Computed values

LAK on r2SCAN geometries run on amorphous phase of InGaZnO₄ (270 K/ps quench), In atom (bonded to 6 O; 3.88 Å from the defect) at an O vacancy holding two H (charge 0; as two H on metals; the missing O was bonded to 2 Ga and 1 Zn; nearest metals Zn at 1.8 Å, Ga at 2.0 Å, Ga at 2.2 Å, In at 3.6 Å and Zn at 3.7 Å) (remark: such values missed their lab check, which had only other elements; a learned potential made the glass; includes a lasting rearrangement of the glass) finished: quadrupole coupling constant C_Q of ¹¹⁵In = 149 MHz